Calculated properties

[HSE06-D3(BJ)//r²SCAN+rVV10] hydrogen-terminated Si(001)-2×1 surface with SB steps in the non-rebonded configuration, reaction H* + H* → H2(g) (recombinative desorption) at two neighbouring atoms of a step's edge (Si-H and Si-H), 4.73 nm² simulation cell (remark: r2SCAN+rVV10 missed its lab check on barriers; a spin crossing wasn't calculated; its electronic state is in doubt): reverse activation barrier measured from the adsorbed final state = 0.15 eV
[RPBE//r²SCAN+rVV10] OH-terminated SiO₂(101) (α-cristobalite, single silanols, 4.9 OH nm⁻²), etch step (*O)2SnF2 + HF(g) + H2O(g) → (*O)SnF3···*OH + H2O(g) (HF adding across the Sn-O back bond, with H2O as the proton's relay; once the site has reacted with 1 HF; Sn in place of the reacting Si atom; the site also has a dative bond to *OH), lateral cell size: 1.63 nm² (remark: r2SCAN+rVV10 missed its lab check on barriers; a barrierless path may exist; a higher saddle may lie on the way; the product is barely a minimum; the saddle covers only a later part of the step; the saddle covers only part of the step): E(TS) − E(adsorbed products) = 0.05 eV